Calculated properties

ωB97X-D3(BJ) run on gaseous BiF3⁺, doublet, cation of: bismuth trifluoride finished: Bi–F interatomic distance (central atom to ligand) = 1.953 angstrom, F-Bi-F bond angle = 106 °